Simulation summary

URb₂F₆ [Immm, #71] / r2SCAN+U / theoretical lowest direct bandgap 1.99 eV / theoretical E_g^SOC 1.75 eV
wadsleyite (Mg₂SiO₄) [Imma, #74] / HSE06 / theoretical lowest direct bandgap 6.64 eV / theoretical E_g^SOC 6.63 eV [measured: Mg2SiO4 (forsterite, Pnma): band gap 7.8 eV, band gap 8.8 eV]
AgCeI₆ [P1̄, #2] / HSE06 / theoretical lowest direct bandgap 0.52 eV
ThCeCa₂P₄ [P2/m, #10] / r2SCAN+rVV10 / theoretical lowest direct bandgap 0.84 eV / theoretical E_g^SOC 0.71 eV